DFT results

formula & case & theory & remark & latent heat of sublimation at 298 K [kJ/mol] \\
\hline
solid Ir(cod)(C5H5) & molecular crystal, SG P21/c, 4 f.u./primitive cell, hypothetical packing modeled on the Co analog & rev-vdW-DF2 & this method missed its lab check on differences between like compounds; this functional's sublimation energies depend on the pseudopotentials & 100.2 \\